Computed values

crystal; space group; theory; formation energy [eV/atom]
Mg3(BO3)F3; P63/m; r2SCAN; -3.34
Y2BC2; I4/mmm, no. 139; r2SCAN; -0.59
Ce3As2N2; R-3m, no. 166; r2SCAN; -1.57
Sr2Pt2Ge; C2/c; r2SCAN; -0.93
Ca2NdNbO6; P2_1, no. 4; r2SCAN; -3.37
CaTh3As4; Pm-3m, no. 221; r2SCAN; -1.62
half-Heusler ScPtSb; -; r2SCAN; -1.31
Na3BeH5; I4/mcm, no. 140; r2SCAN+rVV10; -0.32
MgHfF6; Fm-3m, no. 225; r2SCAN; -4.00
LiCa2C3H; P4/mbm, no. 127; r2SCAN+rVV10; -0.39
Mn3Ga2O8; C2/m, no. 12; r2SCAN; -2.05
V4O5; I4/m, no. 87; r2SCAN+U; -2.34
LaRh3B2; P6/mmm; r2SCAN; -0.72
Co6Si2B; P-62m; r2SCAN; -0.24
tetragonal Ruddlesden-Popper Sr3Hf2O7; -; r2SCAN; -3.51
CePtSb; F-43m, no. 216; r2SCAN; -1.26